First-principles data

compound & symmetry & system & functional & remark & result \\
\hline
diffusion of the pair of substitutional Si and a vacancy on Ni sites along the Σ5 (310)[001] symmetric tilt grain boundary in CsCl-type NiAl & - & - & RPBE & not checked against measurements; a lower path may exist & ΔE$_{m}$ ([001]) 0.80 eV \\
bulkward diffusion of N at C54-phase TiSi$_{2}$(131) (Si/Ti termination) & - & axes a < b < c, the most weakly bound atom of an adsorbed layer of 5.4 N atoms/nm² (4 per cell), with the others left on the surface, from its most stable site up to 2.15 Å deep to that 2.15 to 4.3 Å deep & BEEF-vdW + harmonic transition-state theory on rescaled rev-vdW-DF2 geometries and vibrations & not checked against measurements; metastable, as a structure with a displaced host atom lies lower & log₁₀ rate constant (s⁻¹) at 200 °C -8.7; log₁₀ rate constant (s⁻¹) at 300 °C -4.9; log₁₀ rate constant (s⁻¹) at 400 °C -2.2 \\
SbH$_{2}$⁻ + NiPr$_{2}$ channel of dissociative attachment to SbH$_{2}$(NiPr$_{2}$) in the gas phase & - & - & ωB97M-V//ωB97X-D3(BJ) & not checked against measurements & thermodynamic energy threshold E$_{thr}$ at 0 K 0.64 eV \\
gaseous WOCl4(NCMe) & - & name: (acetonitrile)tetrachlorooxotungsten & G0W0@ωB97X-D3(BJ)//ωB97X-D3(BJ) & not checked against measurements & vertical ionization energy from occupied level 19 (counted from the HOMO, degenerate levels as one) 29.1 eV; vertical ionization energy from occupied level 20 (counted from the HOMO, degenerate levels as one) 30.2 eV \\
Si$_{2}$N$_{2}$O & Cmc2$_{1}$ & mode I cleavage on (110), sinoite structure (c < b < a), 1.47 Å interplanar spacing at the cut, N/N terminations & r²SCAN & - & normal traction T$_{n}$ at rigid opening δ = 1.4 Å 18.9 GPa; normal traction T$_{n}$ at rigid opening δ = 1.9 Å 8.20 GPa; normal traction T$_{n}$ at rigid opening δ = 2.6 Å 2.35 GPa; normal traction T$_{n}$ at rigid opening δ = 3.6 Å 0.46 GPa \\
MoH2(EtCp)2 adsorbed on Mo(110) precovered with 9.1 O per nm² & - & lateral cell area: 1.75 nm² & r²SCAN+rVV10//rev-vdW-DF2 & the same calculation in rev-vdW-DF2 missed its lab check on clean surfaces; an adsorbate's ring lies on the surface, and has nearly left its metal; it may split as it lands & change in adsorption energy relative to the clean surface (positive = weaker binding) 1.27 eV \\
near-interface Ga_As in the pseudomorphic In$_{0.5}$Ga$_{0.5}$As/InP(001) heterostructure & - & 3.8 Å into the In0.5Ga0.5As from interface 1, at a site bonded to 2 Ga + 2 In, Fermi level at the VBM of In0.5Ga0.5As, against α-Ga and grey As & HISS & one site in one model; a hybrid's energy for a metal is a doubtful reference; not checked against measurements & ΔH$_{f}$ (q = +2) 2.65 eV; ΔH$_{f}$ (q = +1) 2.40 eV; ΔH$_{f}$ (q = 0) 2.46 eV; ΔH$_{f}$ (q = -1) 2.99 eV; ΔH$_{f}$ (q = -2) 3.90 eV \\
α-quartz SiO2 & P3221 & S on O's site next to Zr on Si's site, charge +3, spin 1/2, about C1 symmetry, nucleus: S with 1 O at 1.58 Å and 1 Si at 2.34 Å, part of the defect and with the most spin & DD-PBE0 on HSE06 geometries & the sign means little, as η is near 1 & ³³S NQCC 38.6 MHz \\
Mg3CdTe4 & P-43m & K on Mg's site, an ordered alloy & DD-RSH-CAM & this charge state isn't settled & d$_{NN}$(K–Te) at q = -1 3.19 Å; K dopant offset from the lattice site at q = -1 0.07 Å \\
Ti$_{2}$AlN & P6$_{3}$/mmc & vanadium diffusing by the vacancy mechanism, substitutional on the Al site, paired with V_Al & optB86b-vdW on r²SCAN geometries & - & magnetic moment of V at the transition state 0.81 μB \\
Lu$_{2}$Ni$_{2}$In & Cmmm & in the setting with a < b & r²SCAN+SOC & not checked against measurements & ballistic conductance per unit area across the (001) plane 0.543 ×10¹⁵ S/m²; ballistic conductance per unit area across the (100) plane 0.621 ×10¹⁵ S/m²; ballistic conductance per unit area across the (010) plane 0.309 ×10¹⁵ S/m²; ballistic conductance per unit area across the (110) plane 0.615 ×10¹⁵ S/m²; ballistic conductance per unit area across the (101) plane 0.674 ×10¹⁵ S/m²; ballistic conductance per unit area across the (011) plane 0.547 ×10¹⁵ S/m² \\
HfO$_{2}$/SiO$_{2}$/Si$_{0.75}$Ge$_{0.25}$(001) (channel strained to Si) & - & added S atom (bonded to 1 Si at 2.03 Å; 1.8 Å into the amorphous SiO2 from the Si0.75Ge0.25/SiO2 interface at the channel's lower face) at a Si dangling bond (backed by two Ge and one O) with added S (charge -1; 0.9 Å into the amorphous SiO2 from the Si0.75Ge0.25/SiO2 interface at the channel's lower face) in a stack & PBEsol ΔSCF on HSE06 geometries & atoms' shifts narrowly missed their lab check; one small model of the interface; the alloy is an ordered stand-in & S 2p3/2 line position on the binding-energy scale (Si$_{0.75}$Ge$_{0.25}$ VBM at zero, calibrated to one measured line) 160.31 eV \\
RhO(MeCp) adsorbed on Rh(100) & - & - & r²SCAN+rVV10//rev-vdW-DF2 & the same calculation in rev-vdW-DF2 missed its lab check; a bond is so stretched that an adsorbate may be little more than its pieces & energy of formation from Rh(s), CH$_{4}$(g), H$_{2}$O(g) and H$_{2}$(g) 5.52 eV \\
amorphous InGaO_x (In/Ga = 2/1) & - & O atom (bonded to 2 In and 1 Ga; to 3 In and 1 Ga without the defect; 2.79 Å from the defect) at an O vacancy (charge +2; the missing O was bonded to 4 In; nearest metals In at 2.3 Å, In at 2.3 Å, In at 2.5 Å, In at 2.7 Å and Ga at 3.8 Å) & LAK on r²SCAN geometries & such values missed their lab check; a learned potential made the glass; the sign means little, as η is near 1 & ¹⁷O quadrupolar coupling constant C_Q -4.14 MHz \\
clean Si$_{0.5}$Ge$_{0.5}$(100)-p(2×2) with asymmetric dimers after uptake of 6.5 O/nm² & - & reaction H2O(g) → O(surface) + H2(g), A = 1.23 nm² per surface cell & HSE06//r²SCAN+rVV10 & r2SCAN+rVV10 missed its lab check on metals; a rebuilt layer, which a real surface needn't reach; one random arrangement of the alloy & integral reaction energy at this coverage, averaged from zero coverage -1.39 eV \\
w-Ga$_{0.67}$Sc$_{0.33}$N(0001) parallel-plate capacitor (CoAl(110) plates, shorted, V = 0) & - & 8 cation monolayers, alloy ordered with zigzag chains of the minor cation, misfit taken up by straining the CsCl-type CoAl, atomically abrupt interfaces, no domain walls & PBEsol on r²SCAN+rVV10 geometries & the same calculation in HSE06 missed its lab check; the electrode is strained by up to 6.6% & conduction-band offset from the electrode Fermi level (P away from the interface) 0.99 eV; electron SBH at the interface on the head side of the polarization vector 1.68 eV; φ$_{Bp}$ at the interface where P points from the electrode into the film 2.07 eV; φ$_{Bp}$ at the interface where P points from the film into the electrode 1.38 eV \\
sapphire (Al$_{2}$O$_{3}$) & - & Ca$_{\mathrm{Al}}$-Cl$_{\mathrm{O}}$ pair, charge +2, spin 1, about C1 symmetry, nucleus: Al with 6 O at 1.80 to 2.11 Å, 5.9 Å from the atom with the most spin & HSE & - & net unpaired spin inside the atomic Voronoi polyhedron -0.006 electrons; N$_{s}$↑ − N$_{s}$↓ in the atom's PAW sphere -0.003 electrons; l = 1 component of the spin population in the atom's PAW sphere -0.004 electrons \\
wurtzite GaN with Be on 4.17% of the cation sites and Hf on 4.17% of the cation sites & - & stress-free, one quasi-random Ga44Be2Hf2N48 cell, single domain & HSE & not checked against measurements & second-order elastic constant C11 353 GPa; second-order elastic constant C12 132 GPa; second-order elastic constant C13 102 GPa; second-order elastic constant C33 377 GPa; second-order elastic constant C44 96 GPa \\
TiSi & Pnma & Sc diffusing by the vacancy mechanism, substituting for Ti, with an Ti vacancy partner, cell setting b < c < a & r²SCAN & not checked against measurements; activation energies built on it missed their lab check & migration barrier E$_{m}$ (∥ [010]) 3.20 eV; upper bound on the barrier to 3D long-range migration, E$_{m}$ 3.67 eV; highest saddle-point energy for solute jumps, relative to the most stable solute–vacancy pair 3.15 eV \\
amorphous InZnO_x (In/Zn = 2/1) & - & H atom (neighbours Zn at 1.66 Å (which has 3 O), In at 1.85 Å (5 O); nearest O at 2.36 and 2.42 Å) at an O vacancy with one H 4.4 Å away (charge -1; as H on metal; the missing O was bonded to 2 In and 2 Zn; the metals nearest to the vacant site are In at 1.8 Å, In at 2.0 Å, Zn at 2.2 Å, Zn at 3.2 Å and In at 3.5 Å) & LAK on r²SCAN geometries & such values missed their lab check, which had only other elements; a learned potential made the glass; the structure isn't a minimum in HSE06; it may ionize in a larger cell; metals trap two of the electrons, and in HSE06 such forms are almost never as stable as charge +1 & ²H quadrupole coupling constant C_Q 0.052 MHz; asymmetry parameter η of the electric field gradient tensor 0.89 \\
gas-phase oxidative addition Ir(EtCp) + HBr → IrH(EtCp)Br & - & - & ωB97X-D3(BJ) & - & Hirshfeld atomic charge q(Ir) in the product 0.12 e \\
a-InGaZnO$_{4}$ at a low density of 5.53 g/cm³ & - & metal atom (of those within 4 Å) whose 1s level changes most at interstitial H (charge +1) & r²SCAN ΔSCF & not checked against measurements; a learned potential made the glass; without the cell's charged background, about 0.2 eV higher per unit of positive charge; some sites aren't minima in HSE06; some sites include a lasting rearrangement of the glass & ΔE$_{B}$(Zn 2p) relative to the Zn average in the defect-free film (mean of 13 sites where the atom is Zn) 0.32 eV; lowest Zn 2p binding energy shift among 13 Zn sites with respect to the Zn average in the defect-free film -0.25 eV; highest zinc 2p binding-energy shift among the 13 sites occupied by zinc, with that element's mean in the defect-free film taken as zero 0.64 eV \\
diffusion of Zn along the (10-13)[1-210] symmetric tilt GB in hcp Ru & - & - & RPBE & the same calculation in r2SCAN missed its lab check & sum of migration energy along [1-210] and any defect formation energy 2.88 eV; sum of migration energy along [30-3-2] and any defect formation energy 4.48 eV; activation energy in the easiest direction minus the bulk value -1.52 eV; minimum Q$_{gb}$ plus segregation energy, relative to lattice diffusion -2.12 eV \\
zircon-type HfSiO$_{4}$ & - & Ge$_{\mathrm{Hf}}$ defect, total magnetization (μB): 0 for q = 0, 1 for q = -1 & HSE & one charge is never the lowest (negative U) & total mass-weighted distortion ΔQ (0/-1) 3.04 amu^½ Å; ΔR$_{max}$ between charge states 0 and -1 0.22 Å \\